Calculated properties

Crystal	Symmetry	System	Theory	Remark	Result	experimental value
ZrTiO4	Pc	biaxial ε_∥ = -3.6%, (010) plane	DFT (LDA)	-	largest Zr–ligand distance in the first coordination shell 2.172 Å; lattice strain Δd/d_0 of the (010) planes 4.136 %	-
AgGaSSe	-	two-dimensional crystal	PBE+D4	doubtful	E_vac − E_F 5.3 eV	-
Zn2SSe	Pmn21	-	DFT-PBEsol	-	average volume per atom 21 Å3/atom	-
Ba2HfReO6	P4/mmm	sheared by +3.38% between the [110] and [001] axes	DFT (LDA)	-	density of states within about 0.2 eV of the Fermi energy 0.238 states/eV per atom; strain energy E_s 4.164 meV/atom; σ_shear 2.970 GPa	-
SrAl2HfO6	R32	-	SevenNet-0 (machine-learned potential)	-	average volume per atom 10 Å3/atom	-
CdSnAs2	R-3m	-	PET-OMat-S (machine-learned potential)	-	Hill-averaged shear modulus G_H 20.29 GPa; modulus of elasticity (Hill average) 54.91 GPa; energy per atom referenced to the I-42d structure 139.6 meV/atom; VRH Poisson's ratio 0.353; isotropic aggregate V_P 3.639 km s⁻¹; S-wave velocity of the polycrystalline material 1.735 km s⁻¹	CdSnAs2 (I-42d): Young's modulus 75.3 GPa, transverse speed of sound 2.06 km/s
CuPt-ordered InGaAs2	-	-	SCAN	doubtful: it includes the strain energy of another functional's geometry	energy per atom referenced to the P3m1 structure -14.34 meV/atom	-
Ti2TaPd3Si3	Amm2	+3% shear strain between [010] and [100]	DFT-PBE	-	density of states within about 0.2 eV of the Fermi energy 0.495 states/eV per atom; strain energy E_s 4.956 meV/atom; σ_shear 3.462 GPa	-
Al2S3	R-3c	+1.5% biaxial strain in the (0001) plane	HSE06@PBE	-	calculated smallest direct gap 3.778 eV	unstrained Al2S3 (α, P61): band gap 4.1 eV (300 K)
Hf3MoS8	P-3m1	-	PBE+rVV10L	-	density of states within about 0.4 eV of the Fermi energy 0.254 states/eV per atom	-
Ge2Sb2Te5	Cm	+2% [001] uniaxial strain	MACE-MPA-0 (machine-learned potential)	-	average volume per atom 33 Å3/atom	-
CdHg2Se3	Cm	-	DFT-PBEsol	-	heat of formation -0.3 eV/atom	-